Computed values

We ran DFT-HSE06 on S_Si-Cᵢ in silicon-I (charge +1, spin 1/2, about Cs symmetry, nucleus: Si with 4 Si at 2.34 to 2.36 Å, 3.37 Å from the atom with the most spin, mean of 2 alike) (remark: the isotropic part lacks core polarization) and found that its isotropic part of the ²⁹Si hyperfine tensor is -22.0 MHz and its ²⁹Si anisotropic HFCC A_aniso (A∥ = A_iso + 2A_aniso) is -5.46 MHz.